Computed values

1. SiO2/Si0.5Ge0.5(001) strained to Si, Si dangling bond (backed by two Si and one Ge, a model of the Pb1 centre) near the interface, 1.0 Å into the Si0.5Ge0.5 from interface 1, total charge 0, reaction: Si• + HCl → Si-Cl + H: LC-ωPBE (remark: one path at one site in one model; a route with other bond changes is lower; not checked against measurements) forward reaction barrier 1.84 eV, E_TS − E_FS 0.63 eV